[r²SCAN] HfH2S [#160]: mean Bader basin volume V_Bader of Hf = 11.3 Å³, mean Bader basin volume V_Bader of H = 5.6 Å³, mean Bader basin volume V_Bader of S = 21.2 Å³
[r²SCAN] Ti2NiRhSb2 [#160]: mean Bader basin volume V_Bader of Ti = 11.2 Å³, mean Bader basin volume V_Bader of Ni = 15.6 Å³, mean Bader basin volume V_Bader of Rh = 21.0 Å³, mean Bader basin volume V_Bader of Sb = 25.0 Å³
[r²SCAN] Sc5Ni4Zn [#123]: mean Bader basin volume V_Bader of Sc = 11.1 Å³, mean Bader basin volume V_Bader of Ni = 20.8 Å³, mean Bader basin volume V_Bader of Zn = 22.9 Å³
[r²SCAN] Ca4RuIn [#15]: mean Bader basin volume V_Bader of Ca = 17.6 Å³, mean Bader basin volume V_Bader of Ru = 37.9 Å³, mean Bader basin volume V_Bader of In = 65.3 Å³
[r²SCAN] La3RhAl [#12]: mean Bader basin volume V_Bader of La = 27.4 Å³, mean Bader basin volume V_Bader of Rh = 28.4 Å³, mean Bader basin volume V_Bader of Al = 33.7 Å³
[r2SCAN+rVV10] LiTl3Zr2Se6 [#12]: mean Bader basin volume V_Bader of Li = 4.0 Å³, mean Bader basin volume V_Bader of Tl = 28.6 Å³, mean Bader basin volume V_Bader of Zr = 13.6 Å³, mean Bader basin volume V_Bader of Se = 31.8 Å³
[r2SCAN+rVV10] (C4H4N2)(C6H2O4Cl2) [#2]: mean Bader basin volume V_Bader of C = 8.8 Å³, mean Bader basin volume V_Bader of H = 4.4 Å³, mean Bader basin volume V_Bader of O = 16.2 Å³, mean Bader basin volume V_Bader of N = 14.5 Å³, mean Bader basin volume V_Bader of Cl = 27.8 Å³
[r2SCAN+rVV10] BaMgBiSb [#139]: mean Bader basin volume V_Bader of Ba = 29.7 Å³, mean Bader basin volume V_Bader of Mg = 7.4 Å³, mean Bader basin volume V_Bader of Bi = 41.0 Å³, mean Bader basin volume V_Bader of Sb = 54.3 Å³
[r2SCAN+rVV10] C16H14N2O10 [P-1]: mean Bader basin volume V_Bader of C = 8.7 Å³, mean Bader basin volume V_Bader of H = 3.7 Å³, mean Bader basin volume V_Bader of O = 17.3 Å³, mean Bader basin volume V_Bader of N = 14.2 Å³
[r2SCAN+U] Sr3CuSb2O9 [C2/m]: mean Bader basin volume V_Bader of Sr = 16.2 Å³, mean Bader basin volume V_Bader of Cu = 8.4 Å³, mean Bader basin volume V_Bader of Sb = 8.6 Å³, mean Bader basin volume V_Bader of O = 13.1 Å³
[r2SCAN+U] Sr2NbWO6 [#225]: mean Bader basin volume V_Bader of Sr = 16.6 Å³, mean Bader basin volume V_Bader of Nb = 8.8 Å³, mean Bader basin volume V_Bader of W = 11.8 Å³, mean Bader basin volume V_Bader of O = 13.1 Å³
[r²SCAN] V2Mo6Al [#12]: mean Bader basin volume V_Bader of V = 11.2 Å³, mean Bader basin volume V_Bader of Mo = 17.0 Å³, mean Bader basin volume V_Bader of Al = 10.3 Å³